Calculated properties

Formula; Space group; Case; Method; Remark; Surface energy σ [J m⁻²]
MgPtNiAl; F-43m; (110) surface, 4.3 Å film; r2SCAN; -; 1.3
(0001) AgAu2Zn4 surface; R-3m, rhombohedral; 13.8 Å thin film; PBEsol; -; 1.0
(110) Ba4OP2 surface; Cmce, orthorhombic; 16.2 Å thin film; PET-MAD-S 1.6 (machine-learned potential); -; 0.6
(101) CaGeTa surface; P4/nmm, tetragonal; 10.8 Å thin film; HSE06; doubtful: it includes the strain energy of another functional's geometry; 1.7
(101) Al5Co3Ru2 surface; P4/mmm, tetragonal; 11.3 Å thin film; PBEsol; -; 3.0
(100) LaMg2Pt2 surface; I4/mmm, tetragonal; 6.1 Å thin film; HSE06; doubtful: it includes the strain energy of another functional's geometry; 1.1
RhAsS; P213; (110) surface, 8.1 Å film; r2SCAN; -; 1.7
(100) AgAsO4Zn surface; I-4, tetragonal; 7.5 Å thin film; r²SCAN+rVV10; doubtful: it includes the strain energy of another functional's geometry; 0.9
(10-11) AuNi2Sb2Sn2 surface; R-3m, rhombohedral; 11.0 Å thin film; MACE-MPA-0 (machine-learned potential); -; 0.4
LaPtGa2; Cmcm; (001) surface, 8.6 Å film; HSE06; doubtful: it includes the strain energy of another functional's geometry; 1.3
(101) CoW2 surface; I4/mcm, tetragonal; 9.2 Å thin film; SevenNet-l3i5 (machine-learned potential); -; 4.0
(110) Ga2PSb surface; I-42d, tetragonal; 4.1 Å thin film; r2SCAN; -; 0.5
(010) Ag4AuPd surface; C2/m, monoclinic; 8.1 Å thin film; PBEsol; -; 1.3
GeO2; Pna21; (100) surface, 5.2 Å film; HSE06; -; 0.6
MgIrP; Pnma; (100) surface, 6.4 Å film; LDA; doubtful: it includes the strain energy of another functional's geometry; 1.6
(11-20) AsHgP surface; P3m1, trigonal; 10.5 Å thin film; LDA; doubtful: it includes the strain energy of another functional's geometry; 0.6